First-principles data

Si(111) with one H bonded to every outermost Si atom, etch step (*Si)SiH2Cl + HF(g) → *SiH + SiH2ClF(g) (HF breaking the last Si-Si back bond), 1.15 nm² surface cell
functional: ωB97M-V//r2SCAN+rVV10
remark: not checked against measurements
reactant adsorption energy before reaction (negative means binding): -0.22 eV
energy of reaction between the separated reactants and the separated products: -1.09 eV
ΔE_rxn (separated reactants → adsorbed products, before desorption): -1.30 eV
desorption energy (E_des) of the gas-phase product: 0.22 eV